Simulation summary

## amorphous Ga-Zn oxide (Ga:Zn = 1:1), Ga atom (bonded to 4 O; 3.19 Å from the defect) at interstitial H (charge -1; as H on metal; nearest metals Ga at 1.6 Å, Zn at 1.7 Å, Zn at 2.7 Å, Ga at 2.7 Å and Ga at 3.2 Å)
LAK on r2SCAN geometries results
remark: such values missed their lab check; a learned potential made the glass; usually not the lowest form at this charge; includes a lasting rearrangement of the glass
⁷¹Ga QCC (C_Q): 14.0 MHz